Calculated properties

TaTi$_{5}$C$_{3}$ (space group R3, No. 146) was studied in DFT (PBEsol), where its volume per atom equals 13.0 Å³/atom. Within MACE-MPA-0 (machine-learned potential), ordered LiGa$_{0.5}$Al$_{0.5}$SeS (space group C2, No. 5) is found to have a G$_{VRH}$ of 20.30 GPa, an E$_{Hill}$ of 52.36 GPa, a Voigt-Reuss-Hill Poisson ratio ν$_{VRH}$ of 0.290, an isotropic aggregate V$_{P}$ of 4.643 km/s, a transverse sound velocity v$_{t}$ of the polycrystalline aggregate of 2.527 km/s and a θ$_{D}$^el of 300.8 K. Al$_{7}$NAs$_{6}$ (space group R3, No. 146) was studied in GFN1-xTB (tight binding), where its volume per atom equals 19.8 Å³/atom. Within DFT (PBEsol), Y$_{3}$MoRu$_{4}$ (space group P4/mmm, No. 123) is found to have a softest optical mode frequency at q = 0 (negative if unstable) of 57.24 cm⁻¹, a phonon-induced electrical resistivity parallel to the basal plane at 300 K of 18.48 uOhm cm, a ρ$_{ph}$(300 K) along c of 87.38 uOhm cm, an electron-phonon coupling constant λ of 0.525 and a 300 K electron mean free path of 9.987 nm. Within r2SCAN meta-GGA, Pd5Al7 (space group I4mm) is found to have a crystal density of 6.019 g/cm^3, an average distance from each atom to its closest neighbor of 2.509 Å, an a of 8.174 Å, a cell parameter along the c axis of 5.953 Å and an average first-shell bond length around the Al site of 2.669 Å. NaCl-type CsF (-0.8% uniaxial strain along [001]) was studied in HSE06@PBE, where its calculated minimum direct band gap equals 7.679 eV. Within DFT (PBEsol), BaCaAu2Ag2 (space group P-3m1) (at 8 GPa) is found to have a volume per atom of 21.9 Å³/atom. Within DFT (PBEsol), ordered ZnSe$_{0.8}$Te$_{0.2}$ (space group Imm2, No. 44) is found to have an electron effective mass m* of 0.09 m₀. Within DFT (PBEsol), Rb2LiIrBr6 (space group P-3m1) is found to have a volume per atom of 29.6 Å³/atom. Sn$_{5}$HgSe$_{6}$ (space group C2/m, No. 12) was studied in SCAN, where its mean density of states in a window of roughly ±0.4 eV centred on E$_{F}$ equals 0.276 states/eV per atom. Within SevenNet-0 (machine-learned potential), Hf$_{4}$ZnAlC$_{2}$ (space group P$\bar{6}$m2, No. 187) is found to have a G$_{VRH}$ of 51.30 GPa, an E$_{Hill}$ of 135.3 GPa, an elastic stiffness coefficient c$_{11}$ of 204.7 GPa, an elastic stiffness coefficient c$_{12}$ of 80.68 GPa, an elastic stiffness coefficient c$_{13}$ of 96.28 GPa and an elastic stiffness coefficient c$_{33}$ of 166.2 GPa. Within r2SCAN+SOC, MgZrZn2 (space group P4/mmm) is found to have a volume per atom of 17.7 Å³/atom. Ba$_{4}$Ca$_{3}$ScSb$_{4}$ (space group I$\bar{4}$2m, No. 121) was studied in r2SCAN meta-GGA (remark: doubtful: the average over energy may be far from the value at the Fermi level itself, and can even change the other way), where its mean density of states in a window of roughly ±0.4 eV centred on E$_{F}$ equals 1.135 states/eV per atom. ordered In$_{0.6}$Ga$_{0.2}$Al$_{0.2}$P (space group R3m, No. 160) was studied in r2SCAN meta-GGA, where its softest optical mode frequency at q = 0 (negative if unstable) equals 44.48 cm⁻¹. Within r2SCAN meta-GGA, Au8SF6 (space group R-3) is found to have a softest optical mode frequency at q = 0 (negative if unstable) of 16.45 cm⁻¹. Within r2SCAN meta-GGA, ordered Ta$_{0.5}$Nb$_{0.5}$As$_{0.5}$P$_{0.5}$ (space group Pc, No. 7) (+1% biaxial strain in the (010) plane) is found to have an a of 4.850 Å, a b-axis length of 4.774 Å, a cell parameter along the c axis of 6.326 Å, a crystal density of 9.318 g/cm^3, an average distance from each atom to its closest neighbor of 2.567 Å and a minimum distance from P to its nearest neighbors of 2.558 Å. ordered Mg$_{0.5}$Zn$_{0.5}$S (space group I$\bar{4}$2d, No. 122) was studied in LAK (remark: doubtful: it includes the strain energy of another functional's geometry), where its ΔE relative to R3m equals -2.96 meV per atom. CrB-type YSi (-1.5% biaxial strain in the (100) plane) was studied in HSE06 hybrid DFT, where its calculated E$_{g}$ equals 0.00 eV. Measurements on unstrained YSi (Cmcm) find a band gap of 0 eV (metallic, no gap). Ti$_{2}$CSi (space group Imm2, No. 44) was studied in HSE03, where its calculated E$_{g}$ equals 0.00 eV. Within r2SCAN meta-GGA, Ti3RuAg4 (space group P4/mmm) is found to have a crystal density of 8.633 g/cm^3, an average distance from each atom to its closest neighbor of 2.748 Å, an a of 3.224 Å, a cell parameter along the c axis of 12.51 Å and an average Ag-site bond length (14 nearest neighbors) of 2.969 Å. Be$_{3}$SnS$_{2}$Te$_{2}$ (space group P3m1, No. 156) (at 6 GPa) was studied in DFT (PBEsol), where its volume per atom equals 18.4 Å³/atom. BaCa$_{4}$Cd (space group P4/mmm, No. 123) was studied in HSE06 hybrid DFT (remark: without LO-TO splitting), where its highest optical phonon frequency at Γ equals 163 cm⁻¹. Within r2SCAN meta-GGA, ordered Ba$_{2}$PCl$_{0.5}$Br$_{0.5}$ (space group P2/m, No. 10) is found to have an a of 8.111 Å, a b-axis length of 4.683 Å, a cell parameter along the c axis of 8.183 Å, a crystal density of 4.113 g/cm^3, an average distance from each atom to its closest neighbor of 3.251 Å and a β angle of the conventional unit cell of 109.3 degrees. SnF$_{3}$ (space group C2/m, No. 12) was studied in r2SCAN+D3(BJ), where its volume per atom equals 12.7 Å³/atom. Within HSE06 hybrid DFT, Zr3Pt2LiZn3 (space group P-62m) is found to have a mean density of states in a window of roughly ±0.2 eV centred on E$_{F}$ of 0.430 states/eV per atom. Within DFT (PBEsol), CaLa2ZrO6 (space group R-3) is found to have a volume per atom of 14.6 Å³/atom. Cs6B2AsP3 (space group P1) was studied in revM06, where its calculated minimum direct band gap equals 3.367 eV. ordered In$_{0.25}$Ga$_{0.5}$Al$_{0.25}$As (space group Pmm2, No. 25) (on the lattice of InGa2AlP4) was studied in evGW0@PBEsol, where its calculated minimum direct band gap equals 1.768 eV. ScIrCo$_{4}$ (space group F$\bar{4}$3m, No. 216) was studied in SevenNet-l3i5 (machine-learned potential), where its formation energy per atom equals -0.23 eV/atom. ordered In$_{0.5}$Al$_{0.5}$P$_{0.5}$As$_{0.5}$ (space group Pmm2, No. 25) (+3% biaxial strain in the (001) plane) was studied in LMBJ, where its calculated minimum direct band gap equals 1.770 eV. Within DFT (PBEsol), HfZrGe2O8 (space group Cm) (at 15 GPa) is found to have a calculated minimum direct band gap of 4.311 eV. CdSn4Se4Te (space group Imm2) (on the lattice of CdZn4Se4Te) was studied in r2SCAN meta-GGA, where its softest optical mode frequency at q = 0 (negative if unstable) equals -121.6 cm⁻¹.